Calculated properties

The etch step (*Si)2(*SiH)Si(OH) + HF(g) + HF(g) → (*Si)2SiF(OH) + *SiH2 + HF(g) (HF breaking the Si-Si dimer bond, with a second HF as the proton's relay) on one-OH-one-H-per-dimer Si(100)-(2×1) with all OH on the same side of the row (cell area 1.18 nm²) was studied in transition-state theory on HSE06-D3(BJ)//r²SCAN+rVV10 (remark: r2SCAN+rVV10 missed its lab check on barriers; a higher saddle may lie on the way; the surface is metastable, as it has a lower form), where its log10 of the kinetic constant in s⁻¹ for the adsorbed molecule passing over the barrier at 25 °C equals -19.7, its log10 of the kinetic constant in s⁻¹ for the adsorbed molecule passing over the barrier at 250 °C equals -5.4 and its log10 of the kinetic constant in s⁻¹ for the adsorbed molecule passing over the barrier at 600 °C equals 2.3.
Within DD-RSH-CAM, the boron interstitial in galena (PbS) is found to have a nearest-neighbor B-S distance (charge state +3) of 1.95 angstrom.
Mg5/Ta(110) (lowest-energy structure found, unreacted with the surface) was studied in r²SCAN+rVV10 (remark: this method missed its lab check), where its Eb/n relative to isolated adatoms (positive = attractive) equals -0.04 eV, its formation energy per atom with respect to bulk metal equals -0.51 eV, its energy released per atom on forming the adsorbed cluster from free gas-phase atoms (positive if exothermic) equals 2.32 eV and its energy cost of dividing into two surface-bound clusters with 3 and 2 atoms equals 0.01 eV.
The calcium-copper pair (Ca_Al–Cuᵢ) in α-Al₂O₃ (charge +2, spin 1, about C1 symmetry, nucleus: Cu with 6 O at 1.87 to 1.92 Å and 1 Al at 2.27 Å, part of the defect and with the most spin) was studied in DD-PBE0 on HSE06 geometries (remark: not checked against measurements), where its copper-63 quadrupolar coupling constant equals 14.3 MHz.
one Cs atom on free-standing monolayer 1H-MoTe2 with one Te vacancy in the upper face (where it lands from below) was studied in r²SCAN+rVV10 (remark: this method missed its lab check), where its h above the central plane of the sheet equals -3.59 angstrom.
Ta(N(CH₃)₂)5(NH₃)* → Ta(N(CH₃)₂)5(NH₂)* + H* on ε-TaN(101̄1) (N-terminated) was studied in r²SCAN+rVV10//rev-vdW-DF2 (remark: the same calculation in rev-vdW-DF2 missed its lab check; further bonds break past the saddle), where its activation energy from the adsorbed reactant equals 0.95 eV.
interstitial H near the interface of SiO2 on relaxed Si0.25Ge0.75(001) (2.8 Å into the amorphous SiO2 from interface 2, bonded to 1 Ge at charge +1, bonded to 1 H at charge -1, Fermi level at the VBM of Si0.25Ge0.75, against H2 molecules) was studied in HISS (remark: one site in one model; its depth differs with its charge; not checked against measurements), where its defect formation energy in charge state +1 equals 0.57 eV.
orthorhombic antipolar HfO₂ (space group No. 61, Pbca) containing yttrium on 6.25% and molybdenum on 3.12% of its cation sites (zero stress, one Hf₂₉Y₂MoO₆₄ special quasirandom structure (SQS)) was studied in DFT (LDA) (remark: not checked against measurements), where its total energy relative to the ferroelectric orthorhombic phase (Pca21) equals -18.3 meV per formula unit.
A freestanding 1.09 nm thick membrane with (110) surface orientation, made of Al₃Ru₂ (space group I4/mmm, No. 139) (conduction along [11̄1̄] at 300 K, 5 atomic planes thick) was studied in DFT-r2SCAN (remark: not checked against measurements), where its ballistic conductance per unit width G/W equals 5.48 G₀/nm, its specific ballistic conductance Gb/A equals 0.390 ×10¹⁵ S/m², its Sharvin conductance per unit area relative to the bulk value equals 1.19 and its conductivity ratio σ/σ_bulk assuming equal, constant relaxation times equals 0.930.
The reaction Si-Si + CH3OH → Si-OCH3 + H-Si of one molecule with one Si-Si bond in a-Si:H with 10 at.% H (H₁₂Si₁₀₈ model) (for the bond that gave the lowest TS in the search) was studied in r²SCAN on r²SCAN+rVV10 geometries (remark: barely checked against measurements; a learned potential made the glass; probably about 0.2 eV too low, to judge by coupled cluster on molecules; includes the molecule's move from another atom, where it may react more easily), where its reaction barrier measured from the molecule's most stable state beside the bond equals 0.98 eV.
the gas-phase formation of GaBrF₂ and BBr₂F from GaF₃ and BBr₃ via ligand exchange was studied in ωB97X-D3(BJ), where its length of the newly formed Ga–Br bond in the first product equals 2.23 angstrom, its Mayer bond order of the new Ga-Br bond in the first product equals 1.21, its Hirshfeld charge of Ga in the first product equals 0.68 e, its length of the newly formed B–F bond in the second product equals 1.31 angstrom, its B–F Mayer bond order in the second product (new bond) equals 1.29 and its Hirshfeld charge at the B center of the second product equals 0.20 e.
Within DFT-PBEsol, a random distribution of Al on the Si sublattice of CoSi₂ (space group Fm3̄m, No. 225) (5.8 defects per 100 lattice sites, i.e. 9% of the Si sublattice) is found to have a typical Al–Al nearest-neighbor distance of 3.76 angstrom, a typical shortest Al–Co distance for each Al atom of 2.36 angstrom, a typical shortest Al–Si distance for each Al atom of 2.65 angstrom, a typical Co–Co nearest-neighbor distance of 3.71 angstrom, a typical shortest Co–Si distance for each Co atom of 2.29 angstrom and a typical Si–Si nearest-neighbor distance of 2.64 angstrom.